Within r²SCAN ΔSCF on r²SCAN+rVV10 geometries, a Sn atom (in C4H12N2Sn; bonded to 2 N, and to 2 O of the surface) of the adsorbed product of the step O-H* + O-Sn(NMe2)3* → (O)2Sn(NMe2)2* + HNMe2 (earlier: Sn(NMe2)4 binds at O-H and loses NMe2 as HNMe2) on hydroxylated rutile SnO2(110), with 4.7 terminal OH and 4.7 bridging OH per nm² (coverage 0.78 per nm²) (remark: its lab check passed, but had no case like this; its calibration, in a metal, may not carry over; the product may have lower forms) is found to have an EB(Sn 3d5/2) (adsorbate-free surface E_vac = 0, calibrated to one experimental line) of 492.26 eV.
A Sn atom (in C6H18N3Sn; bonded to 3 N, and to Ta of the surface) of reacted Sn(NMe2)4 (split into C6H18N3Sn (on Ta) and C2H6N (on Ta)) on clean (100) facet of the cubic polymorph of TaN (distorted structure) (coverage 0.65 per nm²) was studied in RPBE ΔSCF on r²SCAN+rVV10 geometries (remark: its lab check passed, but had no case like this; the thin slab distorts; the surface is metastable, as it has a lower form; the slab is probably too thin, so it may be 0.4 eV off; its calibration, in a metal, may not carry over; other products may be lower), where its Sn 3d5/2 core-level binding energy relative to EF (calibrated against one experimental peak) equals 486.42 eV.
Within HSE06 ΔSCF on r²SCAN+rVV10 geometries, a Sn atom (bonded to 4 N) of intact adsorbed Sn(NMe2)4 on bare Ge(100), with buckled dimers (p(2×2)) (coverage 0.78 per nm²) (remark: its lab check passed, but had no case like this; its calibration, in a metal, may not carry over; at best metastable, as a reacted form is lower; less sure, as electrons probably drifted into a level that the hole pulls down) is found to have an EB(Sn 3d5/2) (adsorbate-free surface E_vac = 0, calibrated to one experimental line) of 491.20 eV.
Within r²SCAN ΔSCF on r²SCAN+rVV10 geometries, a Sn atom (bonded to 2 N, and to 2 Si of the surface) of intact adsorbed Sn(NMe2)4 on clean (001)-oriented C54 TiSi2 surface (coverage 0.64 per nm²) (remark: its lab check passed, but had no case like this; the thin slab distorts; the surface is metastable, as it has a lower form; partly dissociated, with a bond stretched by over 18%; its calibration, in a metal, may not carry over; at best metastable, as a reacted form is lower) is found to have a Sn 3d5/2 core-level binding energy relative to EF (calibrated against one experimental peak) of 485.80 eV.